Simulation summary

## CrIr2Zn2 in #139
DFT-r2SCAN results
interband imaginary permittivity ε″ at 3 eV: 26
interband imaginary permittivity ε″ at 5 eV: 8.9

## Cu2Cr3TaS8 in #53
DFT-r2SCAN results
Cr spin moment magnitude (with SOC): 2.73 μ_B

## C17H14O7 in #2
r2SCAN+rVV10 results
⟨q_Bader⟩(C): 0.34 e
⟨q_Bader⟩(H): 0.19 e
⟨q_Bader⟩(O): -1.19 e

## MgPt4P6 in #15
DFT-r2SCAN results
mean atoms-in-molecules (AIM) basin volume for Mg: 7.0 Å^3
mean atoms-in-molecules (AIM) basin volume for Pt: 21.7 Å^3
mean atoms-in-molecules (AIM) basin volume for P: 15.0 Å^3

## Hf3Ni8Ga in R3m
DFT-r2SCAN results
net spin moment: 0.02 μ_B/atom

## Sc2FeRhGa4 in #38
DFT-r2SCAN results
minimum iron–gallium bond distance d_min: 2.47 angstrom
nearest-neighbour spacing d(Ga–Ga): 2.49 angstrom
minimum rhodium–gallium bond distance d_min: 2.52 angstrom
minimum scandium–rhodium bond distance d_min: 2.79 angstrom
minimum scandium–gallium bond distance d_min: 2.85 angstrom

## Ti2NbTe in P4/mmm
DFT-r2SCAN results
nearest-neighbour spacing d(Ti–Ti): 2.85 angstrom
minimum titanium–niobium bond distance d_min: 2.87 angstrom
minimum titanium–tellurium bond distance d_min: 2.92 angstrom

## SrMg5Cu2 in #71
DFT-r2SCAN results
E_f: -0.06 eV per atom

## Tutton salt Rb2Zn(SO4)2·6H2O
r2SCAN shifted to the HSE06 gap results
photon energy at which the direct absorption coefficient reaches 1 μm⁻¹: 7.98 eV
computed absorption threshold measured from the band-gap energy: 1.13 eV
photon energy at which the direct absorption coefficient reaches 10 μm⁻¹: 8.92 eV
α_direct at λ = 589 nm: 0.00 per μm
maximum theoretical PV efficiency for a 0.5-micrometer-thick absorber (direct absorption only): 0.0 %

## Ba3Ga2Sb4 in #15
r2SCAN+rVV10 results
mean atomic volume: 35.7 A^3/atom

## NaTlCoCl4 in #11
r2SCAN+U+rVV10 shifted to the HSE06 gap results
photon energy at which the direct absorption coefficient reaches 1 μm⁻¹: 4.46 eV
computed absorption threshold measured from the band-gap energy: 0.11 eV
photon energy at which the direct absorption coefficient reaches 10 μm⁻¹: 5.51 eV
α_direct at λ = 589 nm: 0.00 per μm
maximum theoretical PV efficiency for a 0.5-micrometer-thick absorber (direct absorption only): 0.0 %

## TaWIr2 in Pmmm, 193Ir Mössbauer spectrum
DFT-r2SCAN results
Ir Mössbauer isomer shift with respect to iridium metal: 0.83 mm/s

## Nb2MoMn in #51
DFT-r2SCAN results
DOS at the Fermi level: 0.58 per eV per atom

## SnTe2 in Ibam
r2SCAN+rVV10 results
distance to the convex hull: 101 meV per atom
cohesive energy: 2.92 eV per atom
D_calc: 5.27 g/cm³
DFT+SOC formation energy: -0.094 eV per atom

## Rb2Np(PO4)2 in #147
DFT-r2SCAN results
net spin moment: 0.00 μ_B/atom

## FrBiO2 in C2/c
r2SCAN+SOC results
r2SCAN band gap with spin-orbit coupling: 2.72 eV

## V3W4Cr in #123
DFT-r2SCAN results
CIELAB lightness L*: 80
CIE a*: -1
color parameter b*: 2
CIELAB chroma C*: 2

## Na2S4O6·2H2O in C2
DFT-r2SCAN results
band gap E_g neglecting spin-orbit coupling (r2SCAN): 3.99 eV

## UZrS4 in #12
r2SCAN+rVV10 results
local magnetic moment on U: 1.84 μ_B
local magnetic moment on Zr: 0.05 μ_B

## Zr2ON2 in #1
DFT-r2SCAN results
C45: 5.2 GPa
C46: -0.1 GPa
C56: -0.5 GPa

## Li2Ca2Ta3O10 in #139
DFT-r2SCAN results
interband imaginary permittivity ε″ at 3 eV: 0.10
interband imaginary permittivity ε″ at 5 eV: 1.8

## ScMgAgIn in #216
DFT-r2SCAN results
N_3d(E_F) of Sc in states/(eV·Sc atom): 0.75
N_4d(E_F) of Ag in states/(eV·Ag atom): 0.039
N_5s(E_F) of In in states/(eV·In atom): 0.014
N_5p(E_F) of In in states/(eV·In atom): 0.28

## iron(II) dihydrogen pyrophosphate in #15
r2SCAN+U results
maximum local spin magnetic moment μ_spin within a sphere: 3.43 μ_B
min E(other magnetic orders) − min E(altermagnetic orders): -0.3 meV per magnetic atom

## SrY2Mg9 in #166
DFT-r2SCAN results
E_f: -0.08 eV per atom

## CaInGaF6 in P312
DFT-r2SCAN results
ab-plane hole mass: 1.9 m_0
hole eff. mass (c direction): 1.9 m_0

## K2Ce2TiS6 in #12
r2SCAN+rVV10 results
mean atomic volume: 27.4 A^3/atom

## Na4H2O in #55
DFT-r2SCAN results
mean atomic volume: 15.2 A^3/atom

## Mg6Rh2Au in P-3m1
DFT-r2SCAN results
intraband plasma frequency: 5.23 eV
Fermi velocity v_F (rms): 6.31 ×10⁵ m/s
ρ_0λ product: 12.4 ×10⁻¹⁶ Ω m²
lowest plasma frequency ω_p: 4.93 eV
maximum Drude plasma frequency: 5.37 eV
figure of merit ρλ along the optimal transport axis: 12.1 ×10⁻¹⁶ Ω m²

## Rb2NpSi3O9 in #176
DFT-r2SCAN results
Np spin moment magnitude (with SOC): 2.49 μ_B
net spin moment with SOC: 2.87 μB per formula unit

## Ti2PdPt5 in #55
DFT-r2SCAN results
unscreened Drude plasma energy: 2.47 eV
lowest plasmon energy: 21.96 eV
solar absorptance α_s (opaque): 39 %
light transmittance τ_v of a 10 nm layer: 8 %
width of the hyperbolic frequency range: 0.00 eV
⟨ε_2^inter⟩ (800–2500 nm): 30

## NdRuSi3 in #107
DFT-r2SCAN results
bulk modulus B: 125 GPa

## Gd3OsAl3Ge2 in P-62m
DFT-r2SCAN results
5d orbital population per Gd atom (occupied states): 2.2
occupied Gd 5d band centre relative to E_F: -2.54 eV
4f orbital population per Gd atom (occupied states): 7.0
occupied Gd 4f band centre relative to E_F: -5.09 eV
5d orbital population per Os atom (occupied states): 7.2
occupied Os 5d band centre relative to E_F: -2.12 eV